DFT results

Within HSE06, the (010) Ag₂STe₂ surface (#12) (8.5 Å thick film) is found to have a D(E) averaged from about 0.2 eV below to about 0.2 eV above E_F of 0.287 states/eV per atom. Within optB88-vdW, substitutional Pb on the In site (PbIn) (site 1 of 2) in AlGaInSb₃ (#156) (1 of 6 replaced) (remark: doubtful: it includes the strain energy of another functional's geometry) is found to have a substitution energy E_sub of 0.8 eV. ordered Ge₀.₇₅Si₀.₂₅ (#122) was studied in HISS, where its theoretical minimum direct band gap equals 1.474 eV. A (001)-oriented film of Co₇Nb₂ (with a thickness of about 12 Å) was studied in HSE06, where its theoretical E_g equals 0.0 eV. Measurements on bulk As2Zn (P21/c) find a band gap of 0.9 eV (298 K). the (001) As₂Zn surface (#96) (4.8 Å thick film) was studied in r2SCAN, where its theoretical minimum direct band gap equals 1.895 eV. Within r2SCAN, Ba3In5 (P63/mmc) is found to have a D(E) averaged from about 0.4 eV below to about 0.4 eV above E_F of 0.487 states/eV per atom. Within HSEsol, the (100) RuTa surface (#65) (12.2 Å thick film) is found to have a WF of 3.9 eV. Within HSE06, the (001) Au₂Pd₃Sn₂ surface (#12) (13.1 Å thick film) is found to have a theoretical E_g of 0.0 eV. Within LDA, substitutional Sc on the As site (ScAs) (6-fold site) in As₂Se₃ (#12) (1 of 12 replaced) (remark: doubtful: it includes the strain energy of another functional's geometry) is found to have a substitution energy E_sub of -3.9 eV. Substitutional Ti on the In site (TiIn) (3-fold site) in In₃Se₄ (#166) (1 of 12 replaced) was studied in BEEF-vdW (remark: doubtful), where its substitution energy E_sub equals -1.1 eV. Neutral antisite Al on the Sb sublattice (AlSb) (site 3 of 3) in ordered In₀.₂Al₀.₈Sb (#119) (30-atom cell, chemical potentials of the pure elements) was studied in PBEsol (remark: doubtful), where its formation enthalpy equals 2.6 eV. Within r2SCAN, a neutral H interstitial in Ba2ScTiO6 (Fm-3m) (30-atom cell) is found to have a D(E) averaged from about 0.4 eV below to about 0.4 eV above E_F of 0.444 states/eV per atom, a spin polarization near the Fermi level of -44.89 %, a net spin magnetic moment per cell of 1.987 μB and a maximum local spin moment of 0.162 μB. Within HSE06, LaAg2Al2 (I4/mmm) is found to have a theoretical E_g of 0.0 eV. Within PBEsol, substitutional Sb on the Si site (SbSi) in IrPtSi₄ (#70) (1 of 16 replaced) is found to have a D(E) averaged from about 0.4 eV below to about 0.4 eV above E_F of 0.206 states/eV per atom. A (001) film of ZrTa8Nb2 (about 7 Å thick (on the ordered crystal's own axes), with V for the outermost Ta) was studied in HSE06, where its D(E) averaged from about 0.2 eV below to about 0.2 eV above E_F equals 0.786 states/eV per atom. Within AK13, Ge₄N₄OS (#8) is found to have an effective mass of electrons of 0.36 m_0. Cu substituting for Al (site 2 of 2) in D022 NbAl3 (I4/mmm) (1 in 27) was studied in HSE06, where its D(E) averaged from about 0.4 eV below to about 0.4 eV above E_F equals 0.214 states/eV per atom. Within HSE12s+SOC, BiGe₅La₈ (#82) is found to have a D(E) averaged from about 0.4 eV below to about 0.4 eV above E_F of 0.522 states/eV per atom. Within MACE-MPA-0 (machine-learned potential), AlCo₂IrY₂ (#12) is found to have a formation energy per atom of -0.5 eV atom⁻¹. Within HISS, CoAuIn3 (P3m1) is found to have a theoretical E_g of 0.0 eV. Within PBEsol, the (100) surface of MnNi4Ge (C2/m) (3.7 Å film) is found to have an E_surf of 2.5 J/m^2. Si substituting for Sb (site 1 of 4) in In3AlAs2Sb2 (Cm) (1 in 8) was studied in r2SCAN, where its a-axis lattice constant equals 28.83 Å, its unit-cell parameter b equals 4.351 Å, its lattice parameter c equals 7.621 Å, its mean distance between the dopant and its 4 nearest neighbours equals 2.561 Å and its lattice volume change on a per-atom basis equals -1.641 %. A neutral Cl vacancy in Rb2PdBr4Cl2 (I4/mmm) (36-atom cell) was studied in HSE06+SOC, where its theoretical maximum bandgap in the neighbourhood of the Fermi energy equals 1.282 eV, its theoretical E_LUMO − E_HOMO equals 1.282 eV, its net spin magnetic moment per cell equals 0.987 μB, its maximum local spin moment equals 0.507 μB and its maximum absolute local orbital moment equals 0.014 μB. the (100) BaIn₂PdPt surface (#129) (9.5 Å thick film) was studied in MS0 (remark: doubtful: the cells may differ in a second way, such as a distortion that only some of them made, so their differences needn't come from the stated change), where its WF equals 3.4 eV.